r2SCAN+rVV10 predicts that C2HAgN4O2 in P2_1/c has a bandgap pressure coefficient α_P of -0.3 meV/GPa, a calculated volume deformation potential of the band gap a_V of 0.01 eV, a calculated derivative of the smallest direct gap with respect to ln V of -0.06 eV and a bulk modulus −V(∂P/∂V) of 23.8 GPa.
r2SCAN+rVV10 predicts that Bi2SnLa5 in Pbam has a density of states at the Fermi energy including spin-orbit interaction of 0.93 per eV per atom.
r2SCAN+rVV10 predicts that CaCdO2H2Cl2 in P3m1 has a nearest-neighbour O–H distance of 0.97 Å, a nearest-neighbour Cd–O distance of 2.28 Å, a nearest-neighbour Ca–O distance of 2.29 Å and a nearest-neighbour H–Cl distance of 2.63 Å.
DFT (r2SCAN) predicts that AgCaGe2 in P2_1/m has an imaginary dielectric function ε_2 (interband only) at 3 eV of 17 and an imaginary dielectric function ε_2 (interband only) at 5 eV of 7.4.
r2SCAN+rVV10 predicts that C22H26Cl2N6Pd in P-1 has an electron density-of-states effective mass of 11 m_e, a N_C (300 K) of 8.7e+20 cm⁻³, a gap to the next-higher conduction band of 0.03 eV, an effective mass (holes) of 19 m_e, a m_h* (DOS) of 13 m_e and a valence band effective density of states N_v at room temperature of 1.1e+21 cm⁻³.
DFT (r2SCAN) gives Cr4GaGeC2 in P-6m2 an average volume per atom of 12 Å³ per atom.
DFT (r2SCAN) predicts that filled skutterudite Ru4CaAs12 has a bare plasma frequency ω_pl of 1.60 eV, an RMS Fermi velocity of 2.66 ×10⁵ m/s and a ρλ of 59.9 ×10⁻¹⁶ Ω m².
DFT (r2SCAN) gives Y5Zn2In in I4/mcm a smallest zinc–zinc separation d_min of 2.92 Å, a nearest-neighbour Y–Zn distance of 3.02 Å and a nearest-neighbour Y–In distance of 3.32 Å.